transition-state theory on HSE06-D3(BJ)//r2SCAN+rVV10 run on aminated monoclinic HfO2(001), with 3.8 bridging NH2 and 3.8 bridging OH per nm², reaction N-H* + MoO2Cl2 → N-MoO2Cl* + HCl, 1.06 nm² cell, gas at 10 Pa (remark: r2SCAN+rVV10 missed its lab check on sticking probabilities; a higher saddle may lie on the way; the slab has a lower form) finished: Ea(from adsorbed state, 250 °C) in the Arrhenius rate law = 1.12 eV, log10 of the first-order rate constant for reaction of the adsorbed species, in s⁻¹, at 250 °C = 1.8, log kb (base 10, backward reaction, s⁻¹) at 250 °C = 8.9, log10 of the reactive uptake coefficient at 250 °C = 0.0
transition-state theory on optB88-vdW//r2SCAN+rVV10 run on bare W(110) slab, reaction HfCp2Cl2 → C10H9Cl2Hf* + H* (by C-H scission; HfCp2Cl2 = dichlorobis(cyclopentadienyl)hafnium) at a full inhibitor layer of aniline (bound by aniline → C6H6N* + ½ H2; 2.7 per nm²), 10 Pa gas pressure, 1.48 nm² cell (remark: not checked against measurements; assumes that the H is carried off; with estimated vibrations) finished: log10 of the net turnover frequency in s⁻¹ at 150 °C, neglecting competing reactions = -11.6, log10 of the net turnover frequency in s⁻¹ at 250 °C, neglecting competing reactions = -9.8, log10 of the net turnover frequency in s⁻¹ at 350 °C, neglecting competing reactions = -8.5
transition-state theory on optB88-vdW//r2SCAN+rVV10 run on amorphous SiO2 with 4.1 OH per 100 Å² of surface, H2 adsorbed on a full inhibitor layer of dichlorodimethylsilane (bound by SiMe2Cl2 + H* → SiC2H6Cl* + HCl; 2.8 per nm²), 1.45 nm² periodic slab model (remark: r2SCAN+rVV10 missed its lab check on layers' densities and losses; one patch of a glass that a learned potential made; the slab has a lower form) finished: kB T² d ln k_des/dT for molecular desorption at 250 °C = 0.01 eV, log10 of the rate coefficient for molecular desorption in s⁻¹ at 150 °C = 12.4, log10 of the rate coefficient for molecular desorption in s⁻¹ at 250 °C = 12.5, log10 of the rate coefficient for molecular desorption in s⁻¹ at 350 °C = 12.5, log10 of the rate coefficient for molecular desorption in s⁻¹ at 450 °C = 12.5
transition-state theory on rev-vdW-DF2//r2SCAN+rVV10 run on OH-terminated hexagonal La2O3(0001) at a coverage of 10.0 OH nm⁻², reaction HfCl4 → HfCl3* + Cl* at a full inhibitor layer of aniline (bound by aniline + OH* → C6H6N* + H2O; 3.3 per nm²), 10 Pa gas pressure, 1.20 nm² cell (remark: not checked against measurements; from a constrained structure, not a true saddle; other bonds change too; the slab has a lower form; the surface has many forms, and lower ones may exist; the top may be a constrained point on the way into the layer; with estimated vibrations) finished: log10 of the first-order rate constant for reaction of the adsorbed species, in s⁻¹, at 250 °C = 5.7